Q: What does ωB97M-V//r2SCAN+rVV10 give for the reaction SiH2Cl2(g) + H* → SiH2Cl* + HCl(g) (exchange with a surface group; the two bonds swap partners) at a surface Ge atom on Ge(111)-H surface (1.25 nm² supercell) (remark: not checked against measurements)?
A: The E$_{ads}$ of the unreacted molecule (negative = bound) is -0.28 eV, the reaction energy with both reactants and products at infinite separation is 0.50 eV, the energy of the adsorbed products relative to the separated reactants, before desorption is 0.28 eV and the ΔE$_{des}$ of the gaseous product is 0.21 eV.

Q: What does harmonic transition-state theory on rev-vdW-DF2 give for the reaction Ru(C2H5)Cp(CO)2* → Ru(C2H4)Cp(CO)2* + H* on Ru(10-11) (remark: this method missed its lab check on barriers)?
A: The base-10 logarithm of the forward reaction rate constant in s⁻¹ at 200 °C is 8.3, the base-10 logarithm of the forward reaction rate constant in s⁻¹ at 300 °C is 9.1, the base-10 logarithm of the forward reaction rate constant in s⁻¹ at 400 °C is 9.6 and the common logarithm of the reaction probability per molecule striking the surface from the gas at 300 °C is 0.0.

Q: What does transition-state theory on r2SCAN+rVV10 give for the reaction [C6H3N3]H* + RuO4 → [C6H3N3]ORuO2(OH)* at a full inhibitor layer of benzotriazole (bound by benzotriazole → C6H4N3* + ½ H2; 4.7 per nm²) on bare Cu(111) surface (cell footprint 1.48 nm², gas pressure set to 10 Pa) (remark: not checked against measurements; from a constrained structure, not a true saddle; with estimated vibrations)?
A: The log10 k$_{r}$ (reverse reaction, k$_{r}$ in s⁻¹) at 250 °C is -5.1 and the log10 of the reactive sticking probability at 250 °C is -4.3.

Q: What does GGA-PBEsol give for the Σ3 (112)[1-10] symmetric tilt grain boundary in CsCl-type IrAl (remark: not checked against measurements)?
A: The work of separation into two free surfaces is 4.35 J m⁻².